Simulation summary

L12 PdCu3 (space group Pm-3m), Mo substituting for Pd, 1 in 8 / r2SCAN+SOC (remark: doubtful: it includes the strain energy of another functional's geometry) / energy of substitution 2.4 eV
rubidium magnesium antimonide (RbMg4Sb3) (space group R-3m), neutral Sb vacancy (VSb) (8-fold site), 32-atom supercell / HSEsol / maximum local spin moment 0.021 Bohr magnetons
InCuGeSe4 (space group C2) / hybrid DFT (HSE06) / calculated bandgap 1.9 eV [experiment: InCuGeSe4 (tetragonal): band gap 1.26 eV]
indium gallium aluminum arsenide (InGa2AlAs4) (space group I-42m), Pb substituting for Ga (PbGa), 1 of 10 replaced / hybrid DFT (HSE06) / calculated widest gap in the density of states around EF 0.861 eV / calculated gap between the highest occupied and lowest unoccupied levels 0.000 eV
Ir2RhGa6 intermetallic (space group P-3m1), Cd substituting for Ga (CdGa) (next to 4 Ir), 1 of 24 replaced / DFT (PBEsol) / density of states N(E) averaged over approximately EF ± 0.4 eV 0.415 states/eV per atom
In3Ga3P2As4 (space group P3m1), neutral Ga vacancy (site 2 of 3), 48-atom cell / DFT (r2SCAN) (remark: doubtful) / net magnetic moment of the simulation cell (spin only) 0.107 Bohr magnetons / maximum local spin moment 0.013 Bohr magnetons
cesium rubidium iodide (CsRb4I5) (space group Immm) / DFT (r2SCAN) / reciprocal of the direction-averaged inverse hole effective mass 1.260 m_e
BaCa intermetallic (space group P4/nmm), (101) facet, 8.3 Å thick / r2SCAN+SOC / E_vac − EF 2.6 eV